First-principles data

With r²SCAN, we obtain for GaIn4Zn3Zr8 (I4/mmm, No. 139) a formation enthalpy of -0.40 eV/atom.